Calculated properties

r²SCAN gives LaAu2Ge2 (I4/mmm) a magnitude of the Au quadrupole coupling constant of 129 MHz and a highest ν_NQR(Au) of 64.7 MHz. r2SCAN + SOC predicts that holes in Sn5SeS4 (C2/m) (remark: The undoped crystal's own electrons and holes change the coefficient by 10 μV/K or more up to 10¹⁹ per cm³ at 300 K, up to 10²⁰ at 600 K and up to 10²⁰ at 900 K, and the second set's often at heavier doping and lower temperature too. Those values, of which some even have their sign reversed, hang on the gap, and on giving electrons and holes the same relaxation time. r2SCAN usually makes a gap too narrow. HSE06 gives these bands a gap of 0.13 eV) has a peak τ-scaled power factor σS²/τ at 600 K of 58 ×10¹⁰ W/(m K² s) and a peak τ-scaled power factor σS²/τ at 900 K of 100 ×10¹⁰ W/(m K² s). r²SCAN gives LiSr8 (I4/mmm) an ωp of 1.64 eV, an rms electron group velocity at EF of 2.62 ×10⁵ m/s, a λ × ρ0 of 54.0 ×10⁻¹⁶ Ω m², a smallest principal plasma frequency of 1.45 eV, a max. plasma freq. of 1.72 eV and a figure of merit ρλ along the optimal transport axis of 50.1 ×10⁻¹⁶ Ω m². r²SCAN predicts that Sc3Mg2In (P-3m1, no. 164) has a paramagnetic Curie–Weiss temperature of 24 K. HSE06 gives Ca3PtO6 (R-3) a computed band gap of 0.65 eV. r2SCAN + SOC predicts that Co5Ni2Rh2 (P-1, no. 2) has an orbital contribution to the Ni magnetic moment with spins oriented along [−0.28 1 −0.67] of 0.049 μ_B, an orbital contribution to the Rh magnetic moment with spins oriented along [−0.28 1 −0.67] of 0.055 μ_B, an orbital contribution to the Ni magnetic moment with spins oriented along [1 0.07 −0.24] of 0.045 μ_B and an orbital contribution to the Rh magnetic moment with spins oriented along [1 0.07 −0.24] of 0.055 μ_B. r2SCAN+rVV10 gives the 197Au Mössbauer spectrum of Bi3AuSe2 (P-3m1) an Au quadrupole splitting of 0.03 mm/s. r2SCAN with HSE06 band edges gives Ti-site Nb in tetragonal perovskite BaTiO3 (optimal growth conditions for forming the defect) (remark: further charges may be stable; By its imaginary polar vibration the perfect crystal would distort at 0 K, and these numbers are for the undistorted form) a formation energy (charge +1, Fermi level at VBM) of -3.03 eV and a formation energy (charge 0, Fermi level at VBM) of 0.28 eV. r2SCAN + SOC gives NaMnSi2O6 clinopyroxene an orbital contribution to the Mn magnetic moment with spins oriented along [0.25 0 1] of -0.025 μ_B and a Mn orbital moment for magnetization along [3 0 −1] of -0.004 μ_B. r²SCAN gives La2YIr (Pnma, no. 62) an iridium electric field gradient (Vzz) of 19.6 ×10²¹ V/m², an electric field gradient asymmetry η at the iridium nucleus of 0.87, a magnitude of the Ir quadrupole coupling constant of 388 MHz and a highest ν_NQR(Ir) of 217 MHz. r²SCAN gives MnPd5Au2 (I4/mmm) a gold electric field gradient (Vzz) of 9.43 ×10²¹ V/m² and an electric field gradient asymmetry η at the gold nucleus of 0.36. HSE06 predicts that Cs2NaCdF6 (Fm-3m, no. 225) has a computed band gap of 0.49 eV. r2SCAN+rVV10 predicts that NaHgAuSe2 (Pccm) has a magnitude of the Hg quadrupole coupling constant of 108 MHz, a highest ν_NQR(Hg) of 54.2 MHz, a gold electric field gradient (Vzz) of -54.6 ×10²¹ V/m², an electric field gradient asymmetry η at the gold nucleus of 0.01, a magnitude of the Au quadrupole coupling constant of 722 MHz and a highest ν_NQR(Au) of 361 MHz. r2SCAN+rVV10 with HSE06 band edges predicts that S-site N in berndtite (SnS2) (P-3m1, no. 164) (optimal growth conditions for forming the defect) has a formation energy with the Fermi level at midgap of 3.20 eV. r²SCAN gives Pd3Ag6Au2 (P-1, no. 2) a gold electric field gradient (Vzz) of -2.84 ×10²¹ V/m², an electric field gradient asymmetry η at the gold nucleus of 0.72, a magnitude of the Au quadrupole coupling constant of 37.6 MHz and a highest ν_NQR(Au) of 20.4 MHz. r2SCAN with HSE06 band edges gives Hf-site Nb in Y4Hf3O12 (P-1, no. 2) (site multiplicity 2, Wyckoff letter i, coordinates 0.49, 0.99, 0.75) a (2-/3-) defect level above the top of the valence band of 5.36 eV and a (2-/3-) defect level below the bottom of the conduction band of 0.76 eV.